{"formula": "paralaurionite (lead chloride hydroxide)", "xc": "r2SCAN+rVV10", "net magnetic moment μ [μ_B/atom]": 0.00}
{"formula": "AlSc₄As", "sg": "I4mm", "xc": "r2SCAN", "net magnetic moment μ [μ_B/atom]": 0.16}
{"formula": "CrAl8", "sg": "P-31m", "xc": "r2SCAN", "net magnetic moment μ [μ_B/atom]": 0.00}
{"formula": "NiLiGe₂", "sg": "Cmcm", "xc": "PBE", "net magnetic moment μ [μ_B/atom]": 0.00}
{"formula": "KLaTi2O6", "sg": "P4/mmm", "xc": "r2SCAN+U", "net magnetic moment μ [μ_B/atom]": 0.00}
{"formula": "CuF₂ (copper difluoride)", "sg": "Pmmn", "xc": "r2SCAN+rVV10", "remark": "the magnetic order is undecided", "net magnetic moment μ [μ_B/atom]": 0.33}
{"formula": "WFeMn₂O₆", "sg": "P1", "xc": "r2SCAN+U", "net magnetic moment μ [μ_B/atom]": 0.00}
{"formula": "Bi2Cu7S7", "sg": "Cm", "xc": "r2SCAN", "net magnetic moment μ [μ_B/atom]": 0.00}
{"formula": "ordered Mg₀.₅Cd₀.₅Be₂As₂", "sg": "R3̄m", "xc": "HSE06", "net magnetic moment μ [μ_B/atom]": 0.00}
{"formula": "AlPt₃Zr₂", "sg": "R3̄m", "xc": "r2SCAN", "net magnetic moment μ [μ_B/atom]": 0.18}
{"formula": "C₃NCl", "sg": "P2₁/m", "xc": "r2SCAN+D4", "net magnetic moment μ [μ_B/atom]": 0.00}
{"formula": "AlMgSc", "sg": "P6̄2m", "xc": "PBE", "net magnetic moment μ [μ_B/atom]": 0.00}
{"formula": "AgInS₂ (silver indium disulfide)", "sg": "R3̄m", "xc": "HSE06", "net magnetic moment μ [μ_B/atom]": 0.00}
{"formula": "K₂PtBr₄ (potassium bromoplatinite)", "sg": "P4/mmm", "xc": "PBE", "net magnetic moment μ [μ_B/atom]": 0.00}
{"formula": "NiCaSi₂", "sg": "Cmcm", "xc": "PBE", "net magnetic moment μ [μ_B/atom]": 0.00}
{"formula": "MoMnSr₂O₅", "sg": "Ima2", "xc": "r2SCAN+U", "net magnetic moment μ [μ_B/atom]": 0.00}